Simulation summary

| formula | system | method | remark | result |
|---|---|---|---|---|
| α-cristobalite SiO2(101) slab with 4.9 surface NH2 sites per nm² | reaction N-H* + InMe3 → N-InMe2* + CH4 (first ligand exchange), lateral cell size 1.63 nm² | HSE06-D3(BJ)//r²SCAN+rVV10 | r2SCAN+rVV10 missed its lab check on barriers; the surface is metastable, as it has a lower form | activation energy from the adsorbed state 1.38 eV; ETS relative to the separated reactants 0.20 eV; ΔE‡_rev (adsorbed products → TS) 1.60 eV |
| Si(100)-(2×1), with one H on each dimer atom | reaction Si-H* + SiH2I2 → Si-I* + SiH3I, 1.18 nm² cell | HSE06-D3(BJ)//r²SCAN+rVV10 | r2SCAN+rVV10 missed its lab check on barriers | activation barrier from the adsorbed state 1.36 eV; TS energy relative to separated reactants 0.74 eV |